third transition state in the aqueous cleavage of the Si-P bond of SiF3-PH2 (a cluster model of phosphorus-doped silicon) by OH⁻, 3 further explicit waters, etchant at 1 mol/L, associative path; at this point: H transfer
functional: B3LYP-D4/C-PCM
Si–P_LG distance (LG: leaving group): 4.124 Å
absolute value of the imaginary frequency: 334 cm^-1